DFT results

Cu (space group Fm-3m), open step along [11-2] on the (111) surface, unreconstructed, one layer high, from the vicinal (354) surface with terraces 10.1 Å wide | RPBE on rescaled PBEsol geometries (remark: such dipoles came out smaller than the few measured ones) | electric dipole moment of one repeat length of step (positive for work function change ΔΦ < 0): 0.260 D
RuAl (space group No. 221), ledge along [011] on the (100) surface terminated by the Al layer, unreconstructed, one layer high, from the vicinal (6 -1 1) surface with terraces 12.6 Å wide, lowest-energy edge termination in PBEsol at midway chemical potentials, whose least coordinated atom is Al with 6 neighbours, stoichiometric | LDA on rescaled PBEsol geometries (remark: such dipoles came out smaller than the few measured ones) | electric dipole moment of one repeat length of step (positive for work function change ΔΦ < 0): -0.712 D
WSi<sub>2</sub>, [1-11]-oriented step edge on the (110) face, C11b structure, unreconstructed, one layer high, from the vicinal (2 1 -1) surface with terraces 5.9 Å wide, lowest-energy edge termination in PBEsol at midway chemical potentials, whose least coordinated atom is Si with 5 neighbours, stoichiometric | RPBE on rescaled PBEsol geometries (remark: such dipoles came out smaller than the few measured ones) | electric dipole moment of one repeat length of step (positive for work function change ΔΦ < 0): -0.217 D
NiAl (space group No. 221), [1-10]-oriented step edge on the (110) face, unreconstructed, one layer high, from the vicinal (5 5 -1) surface with terraces 14.3 Å wide, lowest-energy edge termination in PBEsol at midway chemical potentials, whose least coordinated atom is Al with 7 neighbours, with 0.5 more Al atoms per period than the crystal and its terraces would have | r2SCAN+rVV10 on rescaled PBEsol geometries (remark: such dipoles came out smaller than the few measured ones) | electric dipole moment of one repeat length of step (positive for work function change ΔΦ < 0): 0.215 D
CoSi<sub>2</sub>, type-B ledge (close-packed, with a triangular microfacet as its riser) on the (111)-oriented surface, fluorite structure, unreconstructed, terrace ending in a whole Si-Co-Si layer, one layer high, from the vicinal (331) surface with terraces 7.6 Å wide, lowest-energy edge termination in PBEsol at midway chemical potentials, whose least coordinated atom is Co with 6 neighbours, stoichiometric | DFT (PBEsol) (remark: such dipoles came out smaller than the few measured ones) | electric dipole moment of one repeat length of step (positive for work function change ΔΦ < 0): 0.146 D
Mo (space group No. 229), [1-10]-oriented step edge on the (110) face, unreconstructed, one layer high, from the vicinal (7 7 -2) surface with terraces 10.9 Å wide | RPBE on rescaled PBEsol geometries (remark: such dipoles came out smaller than the few measured ones) | electric dipole moment of one repeat length of step (positive for work function change ΔΦ < 0): 0.353 D
Ru (space group P63/mmc), step along [-12-10] (that of faces tilted towards (0001)) on the (10-11) surface, unreconstructed, terrace ending in a close pair of planes, one layer high, from the vicinal (30-34) surface with terraces 15.6 Å wide, lowest-energy edge termination in PBEsol, whose least coordinated atom is Ru with 7 neighbours | r2SCAN+rVV10 on rescaled PBEsol geometries (remark: such dipoles came out smaller than the few measured ones) | electric dipole moment of one repeat length of step (positive for work function change ΔΦ < 0): 0.187 D
W (space group No. 229), [001]-oriented step edge on the (110) face, unreconstructed, one layer high, from the vicinal (210) surface with terraces 6.7 Å wide | DFT (PBEsol) (remark: such dipoles came out smaller than the few measured ones) | electric dipole moment of one repeat length of step (positive for work function change ΔΦ < 0): 0.298 D